Calculated properties

1. K2HgSe (space group Fm-3m): mBEEF heat of formation -0.90 eV per atom
2. rubidium magnesium antimonide (RbMgSb) (space group P4/nmm): DFT (LDA) heat of formation -0.63 eV per atom
3. Cd3SeTe2 (space group P63mc): PET-MAD-S 1.6 (machine-learned potential) heat of formation -0.62 eV per atom
4. cubic antiperovskite Sr3SiO (space group Pm-3m): DFT (LDA) heat of formation -1.52 eV per atom
5. CsCl-type SrTe (space group Pm-3m): DFT (r2SCAN) heat of formation -1.77 eV per atom
6. La2Ni3Ga (space group P-6m2): DFT (PBEsol) heat of formation -0.38 eV per atom
7. NbTaV intermetallic (space group Imma): r²SCAN+D3(BJ)-ATM heat of formation 0.07 eV per atom
8. Ca2HfTiSb4 (space group P2/m): DFT (r2SCAN) heat of formation -0.85 eV per atom